{"formula": "tetragonal Mn6Ga2CN", "sg": "P4/mmm", "xc": "PBE", "unit-cell edge length a [Å]": 3.791, "unit-cell parameter c [Å]": 7.582}
{"formula": "trigonal In2AlP2As", "sg": "P3m1", "xc": "PBE", "unit-cell edge length a [Å]": 4.162, "unit-cell parameter c [Å]": 10.18, "ρ [g/cm3]": 4.278, "mean nearest-neighbour (NN) spacing [Å]": 2.494, "separation of the closest pair of atoms [Å]": 2.374}
{"formula": "trigonal In2CO", "sg": "P3m1", "xc": "PBE", "unit-cell edge length a [Å]": 3.697, "unit-cell parameter c [Å]": 5.736}
{"formula": "orthorhombic CoNiGeSi", "sg": "Pmm2", "xc": "PBE", "unit-cell edge length a [Å]": 3.077, "b-axis lattice constant [Å]": 3.308, "unit-cell parameter c [Å]": 4.816, "ρ [g/cm3]": 7.397, "mean nearest-neighbour (NN) spacing [Å]": 2.367, "separation of the closest pair of atoms [Å]": 2.349}
{"formula": "monoclinic SnSi3O8", "sg": "C2/m", "case": "substitutional N on the O site (N_O) (next to 3 Si), doped with 12.5% nitrogen", "xc": "PBE", "unit-cell edge length a [Å]": 8.741, "b-axis lattice constant [Å]": 5.741, "unit-cell parameter c [Å]": 4.409, "average distance from the impurity site to the 3 nearest atoms [Å]": 1.912, "lattice volume change on a per-atom basis [%]": 1.603}
{"formula": "LiGaSe2", "case": "(11-20) film, about 8 Å thick (on the ordered crystal's own axes)", "xc": "PBE", "unit-cell edge length a [Å]": 7.024, "b-axis lattice constant [Å]": 7.185, "mean nearest-neighbour (NN) spacing [Å]": 2.388, "geometric thickness (center to center of the outermost atoms) [Å]": 7.124}
{"formula": "Ti4CN3", "sg": "R-3m", "case": "O substituting for N (site 2 of 2), 16.7% O", "xc": "PBE", "unit-cell edge length a [Å]": 3.023, "unit-cell parameter c [Å]": 29.71, "average distance from the impurity site to the 6 nearest atoms [Å]": 2.205, "lattice volume change on a per-atom basis [%]": 0.618}
{"formula": "rock salt lanthanum monoselenide", "sg": "Fm-3m", "case": "substitutional P on the Se site (P_Se), on 1 of 16 sublattice sites", "xc": "LDA", "unit-cell edge length a [Å]": 5.981, "average distance from the impurity site to the 6 nearest atoms [Å]": 2.917, "lattice volume change on a per-atom basis [%]": -0.067}
{"formula": "TiTaVC3", "sg": "I4mm", "xc": "r2SCAN", "unit-cell edge length a [Å]": 3.069, "unit-cell parameter c [Å]": 12.96, "ρ [g/cm3]": 8.589, "mean nearest-neighbour (NN) spacing [Å]": 2.101, "average distance d_avg from V to the 6 nearest atoms [Å]": 2.155}
{"formula": "trigonal Sn2GeSe6", "sg": "P-3m1", "case": "substitutional Sb on the Sn site (Sb_Sn), on 1 of 8 sublattice sites", "xc": "r2SCAN+D3(BJ)", "unit-cell edge length a [Å]": 3.752, "unit-cell parameter c [Å]": 18.59, "average distance from the impurity site to the 6 nearest atoms [Å]": 2.729, "lattice volume change on a per-atom basis [%]": 0.277}
{"formula": "monoclinic Sn6AlSi14Ge21", "sg": "Cm", "xc": "r2SCAN", "unit-cell edge length a [Å]": 6.975, "b-axis lattice constant [Å]": 12.08, "unit-cell parameter c [Å]": 23.40}
{"formula": "clausthalite (lead selenide)", "case": "substitutional Bi on the Pb site (Bi_Pb), on 1 of 16 sublattice sites", "xc": "r2SCAN", "unit-cell edge length a [Å]": 6.173, "average distance from the impurity site to the 6 nearest atoms [Å]": 3.020, "lattice volume change on a per-atom basis [%]": -0.255}
{"formula": "orthorhombic Sn2S3Te", "sg": "Ima2", "case": "substitutional Cl on the S site (Cl_S) (site 2 of 2), doped with 16.7% chlorine", "xc": "PBE", "unit-cell edge length a [Å]": 7.873, "b-axis lattice constant [Å]": 10.88, "unit-cell parameter c [Å]": 7.667, "average distance from the impurity site to the 3 nearest atoms [Å]": 2.845, "lattice volume change on a per-atom basis [%]": 2.266}
{"formula": "hexagonal K5AuAs2", "sg": "P6_3/mmc", "case": "substitutional Se on the As site (Se_As), on 1 of 8 sublattice sites", "xc": "PBEsol", "unit-cell edge length a [Å]": 5.685, "unit-cell parameter c [Å]": 19.36, "mean dopant–nearest-neighbour distance [Å]": 2.570, "lattice volume change on a per-atom basis [%]": 1.068}
{"formula": "tetragonal RhNiAs", "sg": "P4/nmm", "xc": "PBEsol", "unit-cell edge length a [Å]": 3.563, "unit-cell parameter c [Å]": 6.124, "experimental value": "a = 3.55, c = 6.157 Å (zaccariniite, Cu2Sb type)"}
{"formula": "monoclinic SnGeSi10", "sg": "Cm", "xc": "r2SCAN", "unit-cell edge length a [Å]": 6.795, "b-axis lattice constant [Å]": 11.76, "unit-cell parameter c [Å]": 6.795}